Calculations on Cs2KIrH6 (space group Fm-3m, no. 225) with LDA (remark: doubtful) yield a hole eff. mass (directional harmonic avg.) of 7.772 m0.
With PBEsol, we obtain for Cu3Sc2AlSiSe8 (space group P-4) (remark: doubtful) a hole eff. mass (directional harmonic avg.) of 2.556 m0.
With r2SCAN, we obtain for Rb2Pt4SeS5 (space group Cm, no. 8) (remark: doubtful: two programs disagree under PBEsol) a hole eff. mass (directional harmonic avg.) of 1.272 m0.
Calculations on BaSrTi2O6 (space group P4mm, no. 99) with vdW-DF-cx (remark: doubtful) yield a hole eff. mass (directional harmonic avg.) of 1.175 m0.
Calculations on HgZnSTe (space group Cm, no. 8) with r2SCAN yield a hole eff. mass (directional harmonic avg.) of 0.161 m0.
Calculations on CsS (space group P-62m, no. 189) with r2SCAN yield a hole eff. mass (directional harmonic avg.) of 2.027 m0.
Calculations on a two-dimensional crystal of Al2Se5 (space group C2/m, no. 12) (1 monolayer) with TASK yield a hole eff. mass (directional harmonic avg.) of 1.293 m0.
Calculations on BeAg2SnS4 (space group I-42m, no. 121) with mBEEF yield a hole eff. mass (directional harmonic avg.) of 0.450 m0.
With r²SCAN+D3(BJ)-ATM, we obtain for MoReS4 (space group Pm, no. 6) (remark: doubtful: the gap is so narrow that the bands may be inverted) a hole eff. mass (directional harmonic avg.) of 0.928 m0.
With LDA, we obtain for CaZnPH (space group R-3m) a hole eff. mass (directional harmonic avg.) of 0.258 m0.
Calculations on Ba2AuP (space group Fm-3m, no. 225) with r2SCAN yield a hole eff. mass (directional harmonic avg.) of 0.266 m0.
Calculations on Ta3NbSn2O12 (space group P1, no. 1) with PBEsol yield a hole eff. mass (directional harmonic avg.) of 1.027 m0, a Γ-point frequency of the computational cell's topmost phonon branch of 897.2 cm⁻¹ and an energy of mixing ΔE_mix (reference states: Ta2SnO6 and Nb2SnO6, both in space group C2/c) of 0.001 meV atom⁻¹.
Calculations on Cs4BeP2 (space group R-3m, no. 166) with PBEsol yield a hole eff. mass (directional harmonic avg.) of 1.061 m0, a G_VRH of 7.33 GPa, an isotropic Young's modulus in the Voigt–Reuss–Hill (VRH) scheme of 19.01 GPa, a stiffness matrix element C11 of 27.11 GPa, a stiffness matrix element C12 of 12.63 GPa and a stiffness matrix element C13 of 6.28 GPa.
With r2SCAN, we obtain for RbKCdSi (space group Amm2) a hole eff. mass (directional harmonic avg.) of 0.975 m0, a G_VRH of 8.59 GPa, an isotropic Young's modulus in the Voigt–Reuss–Hill (VRH) scheme of 22.08 GPa, a VRH Poisson's ratio of 0.285, a polycrystalline longitudinal sound velocity of 3.017 km s⁻¹ and a S-wave velocity of the polycrystalline material of 1.653 km s⁻¹.
With LDA, we obtain for Ag2AlGaSe4 (space group Pc, no. 7) a hole eff. mass (directional harmonic avg.) of 0.271 m0.
With r2SCAN, we obtain for Li3Lu3Se5S (space group Cm, no. 8) a hole eff. mass (directional harmonic avg.) of 0.702 m0, a G_VRH of 30.43 GPa, an isotropic Young's modulus in the Voigt–Reuss–Hill (VRH) scheme of 75.15 GPa, an energy of mixing ΔE_mix (reference states: LiLuS2 and LiLuSe2, both in space group R-3m) of 3.460 meV atom⁻¹, a VRH Poisson's ratio of 0.235 and a polycrystalline longitudinal sound velocity of 3.763 km s⁻¹.